DFT results

We ran r2SCAN on Mg3NiRu2Sn3 (space group P-62m) and found that its N(E<sub>F</sub>) is 0.44 per eV per atom.
We ran r2SCAN+U+rVV10 on MnAgKBr<sub>6</sub> (space group P312) and found that its atomic volume is 31.6 Å³ per atom.
When Na<sub>8</sub>I<sub>3</sub>Br<sub>4</sub> (space group C2/m) is calculated with r2SCAN+rVV10, the heat of formation is -1.47 eV atom⁻¹.
We ran r2SCAN on Ti4InAsN2 (space group P-6m2) and found that its heat of formation is -1.32 eV atom⁻¹.